First-principles data

| compound | space group | functional | result |
|---|---|---|---|
| Cu6Ca2P5 | I4/mmm, tetragonal | r2SCAN meta-GGA | Cu 3d orbital occupancy per atom 9.7; centroid of the occupied Cu 3d PDOS (EF = 0) -3.69 eV; P 3p orbital occupancy per atom 4.3; centroid of the occupied P 3p PDOS (EF = 0) -4.69 eV |
| Ag4Sr2SbAs3 | P-4m2, tetragonal | r2SCAN meta-GGA | theoretical bandgap energy 0.00 eV |
| Ta2NiTe2O10 | P-1, triclinic | r2SCAN+U shifted to the HSE06 gap | refractive index at 589 nm for light polarized at 20° to a 2.13; principal index of refraction at λ = 589 nm with vibration direction 42° from c 2.23; refractive index for 589 nm light polarised at an angle of 38° to the b-axis 2.31 |
| Ni2Y5Sb | I4/mcm, tetragonal | r2SCAN meta-GGA | shear modulus μ 24.6 GPa; Young modulus 65.7 GPa; Poisson's ratio ν 0.34; density ρ 5.81 g cm⁻³; inverse volume compressibility 67.0 GPa; universal anisotropy 0.63 |